Crystal	Space group	System	experiment	Theory	Remark	Result
corundum-type Ga₂O₃(0001)	-	film thickness 6.8 Å	Ga2O3 (C2/m): electron affinity 4 eV (approximate)	PBE0@PBE	-	electron affinity 3.52 eV
HgZnSeTe	R3m	point defect Se_Hg×, cell size N_atoms = 28	-	PBE0	-	net magnetic moment of the simulation cell (spin only) 2 μ_B; largest atomic spin magnetic moment 0.265 μ_B
Sn₂Ge₂Te₃S₃	P2₁	-	-	optB88-vdW	doubtful: it includes the strain energy of another functional's geometry	alloy formation enthalpy from the P21/c parent compounds SnGeS₃ and SnGeTe₃ 24.10 meV atom⁻¹
Si₂CGe(112̄0)	P3m1	film thickness 8.7 Å	-	PBEsol+D3(BJ)	doubtful: it includes the strain energy of another functional's geometry	surface energy γ 0.70 J/m^2